Calculated properties

With revPBE+D3(BJ), we obtain for a (11-20) slab of LiCuS (space group P6_3/mmc, hexagonal) (9.7 Å film) an EA of 3.13 eV.
With PBE+D3(BJ), we obtain for a sheet of ordered In0.5Ga0.5S (space group R3m, rhombohedral) (2 layers) (remark: doubtful) an EA of 4.32 eV.
With vdW-DF2, we obtain for a (11-20) slab of InGaAlN3 (space group P3m1, trigonal) (8.1 Å film) an EA of 4.54 eV.
With PBE0@PBE, we obtain for a (111) slab of C (carbon) (space group Fd-3m, cubic) (22.7 Å film, hydrogen-capped) an EA of 0.45 eV.
With PBE+D3, we obtain for the (11-20) surface of CdHgTe2 (space group P3m1) (4.6 Å film) an EA of 3.40 eV.
With DFT (PBEsol), we obtain for a (100) slab of InGa2PAs2 (space group Imm2, orthorhombic) (6.1 Å film) an EA of 4.80 eV.
With DFT-LDA, we obtain for a sheet of AuAlSe2 (space group Pmn2_1, orthorhombic) (4 layers) an EA of 4.53 eV.
With DFT (PBE), we obtain for a neutral Te vacancy in a sheet of MoSTe (36-atom cell) (remark: doubtful) an EA of 3.82 eV.
Calculations on the (11-20) surface of Mg3ZnO4 (space group R-3m) (7.5 Å film) with DFT (PBEsol) yield an EA of 3.28 eV.
With DFT (PBE), we obtain for the (110) surface of GeSiO4 (space group I41md) (8.6 Å film) an EA of 5.52 eV.
Calculations on a (001) slab of InScO3 (space group C2/m, monoclinic) (19.7 Å film) with optB88-vdW yield an EA of 4.03 eV.
With PW91, we obtain for a (100) slab of Ga3NAs2 (space group Imm2, orthorhombic) (5.6 Å film) an EA of 4.47 eV.
Calculations on a (11-20) slab of Al2NP (space group R3m, rhombohedral) (3.4 Å film) with DFT (PBE) yield an EA of 3.22 eV.
With DFT-LDA, we obtain for a (11-20) slab of ScGaZnO4 (space group R3m, rhombohedral) (4.9 Å film) an EA of 3.36 eV.
With HSE06 hybrid DFT, we obtain for a (10-10) slab of w-boron nitride (space group P6_3mc, hexagonal) (8.9 Å film) an EA of 2.04 eV. Measurements on BN (cubic, F-43m) find an electron affinity of -0.3 eV.
Calculations on a (001) slab of strontianite (strontium carbonate) (space group Pnma, orthorhombic) (16.8 Å film) with DFT (PBEsol) (remark: doubtful) yield an EA of 0.72 eV.
With DFT (PBE), we obtain for the (110) surface of stishovite (SiO2) (space group P42/mnm) (5.9 Å film) an EA of 3.87 eV. Measurements on SiO2 (phase not stated) find an electron affinity of 0.9 eV.
With LAK, we obtain for a (100) slab of ordered Cd0.8Hg0.2S (space group I-4m2, tetragonal) (6.3 Å film) an EA of 4.25 eV.
Calculations on the (11-20) surface of Ga3AlN4 (space group P3m1) (6.4 Å film) with DFT (PBE) yield an EA of 3.95 eV.
Calculations on a (010) slab of Ge5SSe2Te2 (space group Cm, monoclinic) (6.0 Å film) with DFT-LDA (remark: doubtful: the cell's symmetry or starting geometry may have kept it from a lower structure) yield an EA of 4.37 eV.
Calculations on a sheet of ordered InSe0.5S0.5 (space group R3m, rhombohedral) (1 layer) with r2SCAN+rVV10 (remark: doubtful) yield an EA of 4.39 eV.
With DFT (PBEsol), we obtain for a (11-20) slab of CuPt-type In0.5Ga0.5P (8.1 Å film) an EA of 3.91 eV.
Calculations on the (10-10) surface of wurtzite GeC (space group P63mc) (8.4 Å film, hydrogen-capped) with DFT (PBE) yield an EA of 1.76 eV.
Calculations on a sheet of In5GaSe4S2 (space group Cm, monoclinic) (2 layers) with rev-vdW-DF2 (remark: doubtful) yield an EA of 4.91 eV.